compound	space group	method	ρλ product along the least favorable axis [×10⁻¹⁶ Ω m²]	transport spin polarization [%]
Rh5Pt6Cu	Immm	DFT-r2SCAN	9.36	8